HSE06 gives a nearest-neighbor B(C)–P(Si) pair in zincblende silicon carbide (3C polytype, charge +1, spin 1/2, about Cs symmetry, nucleus: C with 4 Si at 1.89 Å, 6.16 Å from the atom with the most spin, mean of 2 alike) (remark: probably depends on the cell's size) a principal ¹³C hyperfine value (smallest in size) of 1.10 MHz, a principal ¹³C hyperfine value (middle in size) of 1.13 MHz, a principal ¹³C hyperfine value (largest in size) of 8.03 MHz and a core-polarization part of the isotropic ¹³C hyperfine coupling of -2.54 MHz.